{"compound": "clean Co(0001)", "system": "ordered monolayer of the phosphonic acid C2H7O3P (R-PO(OH)2 → RPO3H* + ½ H2, R = ethyl)", "method": "optB88-vdW on rev-vdW-DF2 geometries", "remark": "not checked against measurements; a small difference, which magnifies errors", "differential reaction energy per molecule from 3.17 to 3.81 molecules/nm² (negative = favorable) [eV]": -2.1, "differential reaction energy per molecule from 3.81 to 4.76 molecules/nm² (negative = favorable) [eV]": -2.3}